Calculated properties

| compound | system | functional | remark | vertical ionization energy from occupied level 20 (counted from the HOMO, degenerate levels as one) [eV] | vertical ionization energy from occupied level 21 (counted from the HOMO, degenerate levels as one) [eV] | vertical ionization energy from occupied level 22 (counted from the HOMO, degenerate levels as one) [eV] |
|---|---|---|---|---|---|---|
| gaseous Zn(CH2Ph)Cl | name: (benzyl)chlorozinc | G0W0@ωB97X-D3(BJ)//ωB97X-D3(BJ) | not checked against measurements | 24.2 | 24.3 | 26.5 |